At the HSE level, MgAl2S2Se2 in P1 shows a calculated bandgap energy of 3.99 eV. According to r²SCAN+D3(BJ), the (100) surface of Rb2PdH4 in P42/mnm (8.7 Å film) has a specific surface energy of 0.28 J m-2. According to HSE, the (110) facet of Zr3Ag5 in P4/mmm (7.1 Å thick layer) (remark: doubtful: it includes the strain energy of another functional's geometry) has a specific surface energy of 1.27 J m-2. According to r²SCAN, MnAlSi in I4mm has a K0 of 189 GPa. At the HSE level, the (100) facet of SrIn2Bi in Pmmn (7.3 Å thick layer) (remark: doubtful) shows a work function of 2.58 eV. According to r²SCAN, La substituting for Y in YCu3Al2 in Cmcm (1 in 4) has a density of states within about 0.4 eV of the Fermi energy of 0.391 states/eV per atom. According to rev-vdW-DF2, Bi2SSeTe in Pm has a calculated bandgap energy of 0.22 eV. At the r²SCAN level, Y3IrAl3SnGe in P3 shows a density of states within about 0.4 eV of the Fermi energy of 0.275 states/eV per atom. At the r²SCAN+SOC level, Pt2Au in I4/mmm shows a density of states within about 0.2 eV of the Fermi energy of 0.992 states/eV per atom and an average Fermi velocity of 3.749 10⁵ m/s. At the BEEF-vdW level, Zr4V3Fe3W2 in R-3m shows a net magnetization of 0.33 μ_B/atom. According to LDA, a neutral Sn vacancy (site 2 of 2) in SnGe2Si2 in Imm2 (30-atom cell, from the pure elements) (remark: doubtful: it includes the strain energy of another functional's geometry) has a formation energy E_f of 3.11 eV. At the r²SCAN+rVV10 level, the (110) surface of WO2 in Fm-3m (6.9 Å film) (remark: doubtful: it includes the strain energy of another functional's geometry) shows a specific surface energy of 1.35 J m-2. According to r²SCAN, the point defect Si_Ge (q = 0) in ordered NbNiGe0.5Si0.5 in P4mm (supercell size: 24 atoms) has a density of states within about 0.4 eV of the Fermi energy of 0.677 states/eV per atom. According to r²SCAN, the point defect I_Te in Sr2TeH2 in I4/mmm (1 in every 9 substituted) has an energy of substitution of 0.96 eV. At the HSE level, Rh substituting for Co (site 2 of 3) in Co3Pd5Ni2 in P3m1 (16.7% Rh) shows a maximum site-projected spin moment of 2.316 Bohr magnetons. At the PET-OMat-S+D3(BJ) (machine-learned potential) level, ordered In2S1.5Se1.5 in Pm shows a volume per atom of 24.9 Å^3/atom.